Formula & System & Method & Remark & Result \\
\hline
Langmuir–Hinshelwood step MoO$_{2}$Cl$_{2}$* + Si(CH$_{3}$)$_{3}$* → MoO$_{2}$Cl* + SiCl(CH$_{3}$)$_{3}$* on Mo(110) & - & harmonic transition-state theory on RPBE//rev-vdW-DF2 & - & log10 of the forward rate constant in s⁻¹ at 200 °C, per site at unit coverages -5.0; log10 of the forward rate constant in s⁻¹ at 300 °C, per site at unit coverages -1.5; log10 of the forward rate constant in s⁻¹ at 400 °C, per site at unit coverages 0.9; log10 k$_{b}$ (s⁻¹ per site, unit coverages) at 300 °C 2.0 \\
the reaction Me-amd* + H2O2* → HMe-amd* + OOH* on Cu(111) & HMe-amd: N,N'-dimethylacetamidine, Me-amd: N,N'-dimethylacetamidinate & harmonic transition-state theory on rev-vdW-DF2 & this method missed its lab check on barriers; a lower minimum lies just before the saddle & log10 of the forward rate constant in s⁻¹ at 200 °C, per site at unit coverages 12.1; log10 of the forward rate constant in s⁻¹ at 300 °C, per site at unit coverages 11.8; log10 of the forward rate constant in s⁻¹ at 400 °C, per site at unit coverages 11.5 \\
the reaction Ru(CH2CHCHCH2)(PhEt)* → Ru(PhEt)* + CH2CHCHCH2* on Ru(0001) precovered with 0.6 PhEt per nm² & 1.59 nm² cell, PhEt: ethylbenzene & harmonic transition-state theory on optB88-vdW//rev-vdW-DF2 & the same calculation in rev-vdW-DF2 missed its lab check on clean surfaces' barriers; DFT didn't follow the whole path; may be too fast, as any rise to the separated fragments isn't counted & log10 of the forward rate coefficient in s⁻¹ at 200 °C 9.7; log10 of the forward rate coefficient in s⁻¹ at 300 °C 10.4; log10 of the forward rate coefficient in s⁻¹ at 400 °C 11.0; log10 of the reactive sticking coefficient at 300 °C, neglecting site blocking by the layer 0.0 \\
reaction dmap* → CH3N(CH3)CHCH(CH3)O* + H* on Ni/Si-terminated NiSi(111) & dmap: 1-dimethylamino-2-propoxide & harmonic transition-state theory on rev-vdW-DF2 & this method missed its lab check on barriers & log10 of the forward rate coefficient in s⁻¹ at 200 °C 0.3; log10 of the forward rate coefficient in s⁻¹ at 300 °C 2.5; log10 of the forward rate coefficient in s⁻¹ at 400 °C 4.1; log10 k$_{b}$ (s⁻¹ per site, unit coverages) at 300 °C -0.6 \\
reaction Rh(EtCp)(cod)* → Rh(cyclo[CCH2CH2CHCHCH2CH2CH])(EtCp)* + H* on Rh(211) & cod: 1,5-cyclooctadiene & harmonic transition-state theory on optB88-vdW//rev-vdW-DF2 & the same calculation in rev-vdW-DF2 missed its lab check on barriers & log10 of the forward rate coefficient in s⁻¹ at 200 °C 8.1; log10 of the forward rate coefficient in s⁻¹ at 300 °C 8.9; log10 of the forward rate coefficient in s⁻¹ at 400 °C 9.5; log10 k$_{b}$ (s⁻¹ per site, unit coverages) at 300 °C 3.4; log10 of the reactive sticking probability at 300 °C 0.0 \\
TiSi$_{2}$(131) surface step CH$_{3}$CHCH(ad) → CH$_{2}$CHCH(ad) + H(ad) (Strukturbericht C54, Si/Ti-terminated, cell edges a < b < c) & - & harmonic transition-state theory on rev-vdW-DF2 & this method missed its lab check on barriers & log10 of the forward rate coefficient in s⁻¹ at 200 °C 10.4; log10 of the forward rate coefficient in s⁻¹ at 300 °C 10.9; log10 of the forward rate coefficient in s⁻¹ at 400 °C 11.2; log10 k$_{b}$ (s⁻¹ per site, unit coverages) at 300 °C 10.6 \\
elementary step COH* → OH* + C* on RuAl(100) with Al termination & - & harmonic transition-state theory on optB88-vdW//rev-vdW-DF2 & the same calculation in rev-vdW-DF2 missed its lab check on barriers & log10 of the forward rate coefficient in s⁻¹ at 200 °C 13.0; log10 of the forward rate coefficient in s⁻¹ at 300 °C 13.1; log10 of the forward rate coefficient in s⁻¹ at 400 °C 13.1; log10 k$_{b}$ (s⁻¹ per site, unit coverages) at 300 °C -0.6 \\
decomposition of SiHI* into SiH* and I* over the Mo/Si-terminated (110) facet of MoSi$_{2}$ in its tetragonal phase & - & harmonic transition-state theory on r²SCAN+rVV10//rev-vdW-DF2 & the same calculation in rev-vdW-DF2 missed its lab check on barriers; the saddle is mainly another motion than the bond's breaking & log10 of the forward rate coefficient in s⁻¹ at 200 °C 10.9; log10 of the forward rate coefficient in s⁻¹ at 300 °C 11.1; log10 of the forward rate coefficient in s⁻¹ at 400 °C 11.3; log10 k$_{b}$ (s⁻¹ per site, unit coverages) at 300 °C 5.8 \\
the reaction SiClF3* → SiF3* + Cl* on Si-terminated MnP-type RhSi(011) (axes b < a < c) & - & harmonic transition-state theory on optB88-vdW//rev-vdW-DF2 & the same calculation in rev-vdW-DF2 missed its lab check on barriers & log10 of the forward rate coefficient in s⁻¹ at 200 °C 4.5; log10 of the forward rate coefficient in s⁻¹ at 300 °C 5.8; log10 of the forward rate coefficient in s⁻¹ at 400 °C 6.8; log10 k$_{b}$ (s⁻¹ per site, unit coverages) at 300 °C -4.3; log10 of the reactive sticking probability at 300 °C -6.7 \\
Al(CH$_{3}$CH(CH$_{2}$)CH$_{3}$)2(ad) → Al(CH$_{3}$CH(CH$_{2}$)CH$_{3}$)(ad) + CH$_{3}$CH(CH$_{2}$)CH$_{3}$(ad) on NiAl(110) (Al/Ni-terminated) & - & harmonic transition-state theory on RPBE//rev-vdW-DF2 & the saddle has no imaginary mode on a rigid slab & log10 of the forward rate coefficient in s⁻¹ at 200 °C 5.8; log10 of the forward rate coefficient in s⁻¹ at 300 °C 6.9; log10 of the forward rate coefficient in s⁻¹ at 400 °C 7.6; log10 k$_{b}$ (s⁻¹ per site, unit coverages) at 300 °C 9.2 \\
reaction IrO(Cp)* → IrO* + (Cp)* on Ir(211) & - & harmonic transition-state theory on optB88-vdW//rev-vdW-DF2 & the same calculation in rev-vdW-DF2 missed its lab check on barriers; no saddle, as the path falls straight to the products & log10 of the forward rate coefficient in s⁻¹ at 200 °C 13.0; log10 of the forward rate coefficient in s⁻¹ at 300 °C 13.1; log10 of the forward rate coefficient in s⁻¹ at 400 °C 13.1; log10 k$_{b}$ (s⁻¹ per site, unit coverages) at 300 °C 4.0 \\
reaction Ta(N(CH3)2)N* → Ta(N(CH3)2)* + N* on N-terminated ε-TaN(10-11) & - & harmonic transition-state theory on RPBE//rev-vdW-DF2 & the saddle has no imaginary mode on a rigid slab & log10 of the forward rate coefficient in s⁻¹ at 200 °C -5.5; log10 of the forward rate coefficient in s⁻¹ at 300 °C -2.3; log10 of the forward rate coefficient in s⁻¹ at 400 °C -0.1; log10 k$_{b}$ (s⁻¹ per site, unit coverages) at 300 °C 4.7 \\